Compound	Symmetry	experiment	Method	Result
Au4Al	P213	Au4Al (cubic, P4132): density 16.2 g/cm³	r²SCAN	density 15.93 g/cm³; energy above competing phases -12 meV/atom; cohesive energy 3.67 eV/atom; states at Fermi level 0.28 per eV per atom
NaZnPO4	P21/c	-	GGA-PBEsol	density 3.16 g/cm³
Hf2NbTe2	I4/mmm, #139	-	r2SCAN+rVV10	density 9.75 g/cm³; cohesive energy 5.72 eV/atom; states at Fermi level 0.425 per eV per atom
Rb2LiLaBr6	Fm-3m	Rb2LiLaBr6 (elpasolite, Fm-3m): density 3.9 g/cm³ (single crystal, Ce-doped)	r2SCAN+rVV10	density 3.85 g/cm³; energy above competing phases 66 meV/atom; cohesive energy 3.68 eV/atom
Th5C2As4	I4/m, #87	-	r²SCAN	density 9.27 g/cm³; energy above competing phases 4 meV/atom; cohesive energy 6.42 eV/atom; states at Fermi level 0.51 per eV per atom
LiOH·H2O	C2/m, #12	density 1.51 g/cm³ (293 K)	r2SCAN+D4	density 1.57 g/cm³; energy above competing phases -20 meV/atom
SrMnNiP2	P4/nmm	-	r²SCAN	density 4.79 g/cm³; cohesive energy 4.21 eV/atom; states at Fermi level 0.37 per eV per atom
Ca13Ni2Zn4	Immm, #71	-	r²SCAN	density 2.47 g/cm³; cohesive energy 2.30 eV/atom; states at Fermi level 0.77 per eV per atom
Rb4OsO4	C2/m, #12	-	r²SCAN	density 5.11 g/cm³; cohesive energy 3.91 eV/atom
GdCuAl	P-62m, #189	-	r²SCAN	density 7.11 g/cm³; energy above competing phases -40 meV/atom; cohesive energy 4.28 eV/atom; states at Fermi level 0.51 per eV per atom
K2Fe2Cr3O9	P-3m1	-	r2SCAN+U	density 3.92 g/cm³; energy above competing phases 31 meV/atom; states at Fermi level 0.13 per eV per atom
fluorite-type SrCl2	Fm-3m	density 3.05 g/cm³ (given as specific gravity), cohesive energy 295.2 kcal/mol	r²SCAN	density 3.08 g/cm³; energy above competing phases -270 meV/atom; cohesive energy 4.32 eV/atom
CrP2O6	I4122, #98	-	GGA-PBE	density 1.32 g/cm³; energy above competing phases 67 meV/atom; cohesive energy 5.27 eV/atom
Ba2NdBiO6	C2/m, #12	-	r2SCANh	density 7.26 g/cm³; energy above competing phases -72 meV/atom
RbPbF3	R-3, #148	-	r²SCAN	density 5.50 g/cm³; cohesive energy 3.94 eV/atom
KLi2P	Pmmn, #59	-	r²SCAN	density 1.61 g/cm³; energy above competing phases -14 meV/atom; cohesive energy 2.51 eV/atom
LiCr2As2	P-4m2	-	r²SCAN	density 4.38 g/cm³; energy above competing phases 218 meV/atom; cohesive energy 3.13 eV/atom; states at Fermi level 0.44 per eV per atom
LiHSe	Ama2, #40	-	GGA-PBE	density 2.57 g/cm³; energy above competing phases -9 meV/atom; cohesive energy 2.81 eV/atom
maricite NaNiPO4	Pnma	-	r²SCAN	density 4.02 g/cm³; energy above competing phases 9 meV/atom; cohesive energy 5.03 eV/atom
Bi2TeCl	R-3m, #166	-	r2SCAN+rVV10	density 7.06 g/cm³; energy above competing phases 23 meV/atom; cohesive energy 2.74 eV/atom; states at Fermi level 0.05 per eV per atom
Pr4CoIr3O14	R-3m	-	r2SCAN+U	density 8.25 g/cm³; energy above competing phases 36 meV/atom; states at Fermi level 0.34 per eV per atom
rock-salt CsBr	Fm-3m, #225	CsBr (CsCl type, Pm-3m): density 4.44 g/cm³ (293 K); CsBr (Pm-3m): cohesive energy 3.077 eV per atom	r2SCAN+rVV10	density 3.74 g/cm³; cohesive energy 3.14 eV/atom
VNiOs2	Cmcm, #63	-	r²SCAN	density 15.86 g/cm³; cohesive energy 6.60 eV/atom; states at Fermi level 0.46 per eV per atom
Cs6HgBiF2	Fm-3m, #225	-	r²SCAN	density 4.90 g/cm³; energy above competing phases 37 meV/atom; cohesive energy 2.21 eV/atom; states at Fermi level 0.29 per eV per atom
K4MnSbCl3	P4/nmm, #129	-	GGA-PBE	density 2.54 g/cm³; energy above competing phases 25 meV/atom; cohesive energy 3.00 eV/atom
SrBiCuS3	Pmmn	-	r²SCAN	density 5.35 g/cm³; cohesive energy 3.82 eV/atom; states at Fermi level 0.418 per eV per atom
Ba2Os3Ir9P4	I4mm, #107	-	r²SCAN	density 14.43 g/cm³; cohesive energy 6.40 eV/atom; states at Fermi level 0.58 per eV per atom
LaGa2Si2	R-3m, #166	-	r²SCAN	density 5.00 g/cm³; energy above competing phases 116 meV/atom; cohesive energy 4.18 eV/atom; states at Fermi level 0.23 per eV per atom
Ba2Co2O5	P21/c	-	r2SCAN+U	density 5.52 g/cm³
RhBe	P213, #198	RhBe (Pm-3m): density 9.036 g/cm³ (X-ray density)	r²SCAN	density 8.44 g/cm³; energy above competing phases 218 meV/atom; cohesive energy 5.03 eV/atom; states at Fermi level 0.54 per eV per atom
KAgCl2F	P4/mmm, #123	-	r²SCAN	density 3.54 g/cm³; energy above competing phases 16 meV/atom; cohesive energy 2.95 eV/atom; states at Fermi level 0.25 per eV per atom
CsCuHg2Se3	P42/mmc, #131	-	HSE06	density 6.75 g/cm³; energy above competing phases 36 meV/atom